According to ωB97X-D3(BJ), gaseous IrI(CO)3 (name: tricarbonyliodoiridium) has a maximum bond angle θ(C-Ir-I) of 180 degrees.